Computed values

| Compound | Space group | Case | Functional | Remark | Result |
|---|---|---|---|---|---|
| tetragonal TiCoNiAl₅ | I4mm | - | MACE-MPA-0 (machine-learned potential) | - | volume 14 Å3/atom |
| D022 VPt3 | I4/mmm | Cd substituting for V, 1 in 8 | HISS | - | near-Fermi-level density of states (DOS, window half-width ≈ 0.4 eV) 0.523 states/eV per atom; spin polarisation of the electronic states near the Fermi level 29.07 %; total spin moment per cell 8.875 μB; largest single-site spin moment (m_max) 2.009 μB |
| tetragonal ordered La₄As₂.₅P₀.₅ | I4̄ | neutral arsenic vacancy (site 2 of 2), supercell size: 28 atoms, reference: pure elements | optB88-vdW | doubtful: it includes the strain energy of another functional's geometry | E_f 4.0 eV |
| trigonal GaAl₃N₃As(112̄0) surface | P3m1 | 4.9 Å thick | PET-OMAD-S (machine-learned potential) | - | specific surface energy 1.1 J m⁻² |
| trigonal W₂AgCuAl₈ | P312 | zirconium-for-tungsten substitution (next to 9 Al and 3 Cu), on 1 of 6 sublattice sites | PBEsol | - | ΔE_sub -0.6 eV |
| Y3SbO7 | Cmcm | Ir substituting for Sb, 1 in 4 | r²SCAN+D3(BJ) | - | total spin moment per cell 2 μB; largest single-site spin moment (m_max) 1.037 μB |
| tetragonal Fr₃LuF₆ | I4/m | neutral fluorine vacancy (6-fold site), calculated in a cell of 30 atoms | r²SCAN+D3(BJ) | doubtful | total spin moment per cell 0.111 μB; largest single-site spin moment (m_max) 0.004 μB |
| tetragonal Nb₂TiMoC₄ | I4̄m2 | neutral titanium on the niobium site (site 2 of 2), calculated in a cell of 32 atoms | v2-sregTM | - | near-Fermi-level density of states (DOS, window half-width ≈ 0.4 eV) 0.409 states/eV per atom |